crystal	symmetry	system	functional	remark	result
Cu(fcc)/Ta(bcc, 4 ML)/Cu(fcc) stack in the (111)/(110)/(111) orientation	-	stack listed bottom to top, 14:10:14 surface unit cells, maximum strain 2.1%, twist between close-packed rows of successive crystals 9° then 9°, leads twinned	r2SCAN meta-GGA	an idealized interface	interlayer distance between Ta and the upper Cu 2.32 Å; minimum Ta–Cu distance between the Ta and the top Cu 2.52 Å
ScAl2	Fd-3m	v_Al	PBEsol + transition-state theory with r2SCAN vibrations	the same calculation in r2SCAN missed its lab check on diffusion in compounds	log₁₀ of the defect's own diffusivity (cm²/s, not multiplied by defect concentration) at 300 °C -6.4
Ti(0001)-supported Ag2 cluster	-	lowest-energy structure found, unreacted with the surface	r2SCAN+rVV10	this method missed its lab check; the slab's magnetism may be an artefact	E_b = [n E_adatom/slab − E_cluster/slab − (n − 1) E_slab]/n 0.13 eV; detachment energy of one atom to an isolated adatom 0.26 eV; E_f/atom, referenced to the bulk metal 0.02 eV; average binding energy per atom of the supported cluster, free-atom reference (positive = bound) 3.15 eV
non-crystalline In-Ga oxide of metal composition In:Ga = 3:1	-	In atom (bonded to 5 O; 3.14 Å from the defect) at interstitial H (charge -1; as a hydroxyl; nearest metals In at 2.5 Å, In at 2.5 Å, In at 2.8 Å, In at 3.0 Å and In at 3.1 Å)	r2SCAN meta-GGA	such values missed their lab check, which had only other elements; a learned potential made the glass; it may ionize in a larger cell; metals trap two of the electrons, and in HSE06 such forms are almost never as stable as charge +1; includes a lasting rearrangement of the glass	C_Q (e²qQ/h) of ¹¹⁵In 291 MHz; η (EFG) 0.80
CsCl-type RhSc	-	r²SCAN geometry	PBEsol + Boltzmann transport with a constant mean free path	not checked against measurements	transverse ordinary magnetoresistance Δρ/ρ_0 (three-axis mean, B × mean free path = 100 T·nm) 3.1 %; transverse ordinary magnetoresistance Δρ/ρ_0 (three-axis mean, B × mean free path = 1000 T·nm) 63 %; three-axis-averaged longitudinal orbital magnetoresistance at Bλ = 100 T·nm 0.29 %; three-axis-averaged longitudinal orbital magnetoresistance at Bλ = 1000 T·nm 3.0 %
diamond-cubic Ge	Fd-3m	diffusion of interstitial Hf, path: the lowest for long-range travel, charge +2	DFT (PBEsol)	-	diffusion barrier 1.52 eV
amorphous Al2O3 with 7.2 OH per 100 Å² of surface	-	reaction Mo(CO)6 → Mo(CO)5* + CO at a full inhibitor layer of butylamine (bound by BuNH2 + OH* → C4H10N* + H2O; 3.6 per nm²), less one molecule per cell,, lateral cell area 1.11 nm², under 10 Pa of gas	transition-state theory on ωB97M-V//r2SCAN+rVV10	not checked against measurements; an unconfirmed saddle; one patch of a glass that a learned potential made; the separated products may be too high; the slab has a lower form; with estimated vibrations	log10 of the site-normalized net reaction rate in s⁻¹ at 150 °C, with competing channels neglected -5.3; log10 of the site-normalized net reaction rate in s⁻¹ at 250 °C, with competing channels neglected -4.3; log10 of the site-normalized net reaction rate in s⁻¹ at 350 °C, with competing channels neglected -3.6
α-cristobalite SiO2(101) with 4.9 single silanols per nm²	-	C atom (in C10H29N4Ta; bonded to 3 H and C; one of 3 alike) of reacted Ta(NtBu)(NMe2)3 (turned into C10H29N4Ta (with H2 from the slab, on O)), coverage 0.61 per nm²	HSE06 ΔSCF on r2SCAN+rVV10 geometries	its lab check passed, but had no case like this; other products may be lower	C 1s XPS binding energy referred to the vacuum level of the surface before adsorption and calibrated to a single measured peak 290.46 eV
reaction H2* + Br* → HBr* + H* on Si-terminated hexagonal MoSi2(10-11)	-	-	r2SCAN+rVV10//rev-vdW-DF2	the same calculation in rev-vdW-DF2 missed its lab check; the surface itself rearranges; DFT didn't follow the whole path	reaction barrier referenced to the separately adsorbed reactants 1.29 eV
(111)-stacked superlattice of perovskite-structured SrTiO3 and LaScO3	-	2/2 cation-plane stacking, zero stress, P1 symmetry, pseudocubic a ≤ b ≤ c	DFT-LDA	the same calculation in PBEsol on the r2SCAN+rVV10 structure missed its lab check	optical dielectric constant ε_opt (E ∥ a) 5.44; ion-clamped dielectric constant along b 5.49; high-frequency dielectric constant along c 5.48
bare amorphous InGaZnO4	-	surface Ga atom (bonded to 3 O, and to N of the adsorbate; 1.9 Å below the adsorbate-free surface's top heavy atom) beside reacted Ti(NMe2)4 (split into C6H18N3Ti (on O and Zn) and C2H6N (on Ga)), coverage 0.86 per nm²	HSE06 ΔSCF on r2SCAN+rVV10 geometries	its lab check passed, but had no case like this; one small patch, and a learned potential made the glass; other products may be lower	Ga 2p3/2 BE shift from the substrate signal -0.29 eV
surface reaction MoO2Cl2_ads → MoO2Cl_ads + Cl_ads on Mo(110) with 10.7 × 10¹⁴ cm⁻² of preadsorbed H	-	1.12 nm² of surface per periodic cell	optB88-vdW//rev-vdW-DF2	the same calculation in rev-vdW-DF2 missed its lab check on clean surfaces' barriers; the layer rearranges into a higher form than its reference, and a lower one may exist; it may split as it lands	E_a from the adsorbed reactant 0.43 eV
wurtzite-structure ZnO with 16.7% of its cation sites occupied by Mg	-	(0001) thin film under +1% biaxial strain, one quasirandom Zn40Mg8O48 supercell	DFT-LDA	the same calculation in r2SCAN+rVV10 missed its lab check	ε∞ (E ⊥ c) 4.44; high-frequency dielectric constant parallel to the c axis 4.50
second transition state in the aqueous cleavage of the B-O bond of B(OH)F-OSi(OH)3 (a cluster model of borosilicate glass) by HF with H3O⁺	-	3 further explicit waters, etchant at 1 mol/L, its parts already together, associative path; at this point: H transfer	ωB97M-V/SMD//B3LYP-D4	-	Wiberg bond index of the B–O bond to the leaving group 0.62; partial charge on the central B from IAO population analysis 1.04 e; IAO charge on the leaving O -0.82 e
interstitial Mo in amorphous Si4O5N2	-	charge state q = +1, arithmetic mean over cells	r2SCAN meta-GGA	a learned potential made the glass; a saddle is unconfirmed	Bader charge of Mo at the transition state of migration 1.00 e; net spin moment at the transition state of migration 3 μB; distance from Mo to its nearest atom at the transition state of migration 2.19 Å; strain energy of the glass at the transition state of migration 1.83 eV
the aqueous cleavage of the Si-O bond of Si(OSiH3)(OH)2-OSiH3 (a cluster model of SiO2) by H2PO4⁻	-	3 further explicit waters, etchant at 1 mol/L, associative path	PBE0-D3(BJ)/SMD//B3LYP-D4	this method missed its lab check	largest free energy barrier at 25 °C measured from the reactants or any preceding minimum 53.9 kJ/mol; lg(k/s⁻¹) per bond from Eyring theory at 25 °C and c(etchant) = 1 mol/L 3.3